Computed values

formula & functional & remark & reaction energy (each species adsorbed separately) [eV] \\
\hline
the reaction cyclo[C(CH2CH3)(O)CCCCH]* → CH3CH2C(C)(O)CHCC* on Ru(10-15) & rev-vdW-DF2 & not checked against measurements & -1.02 \\
reaction MoCpN(CO)* → MoCp(CO)* + N* on Mo(110) & RPBE//rev-vdW-DF2 & this method puts whole depositions too far uphill; close to its periodic image, so may depend on the cell's size & 1.00 \\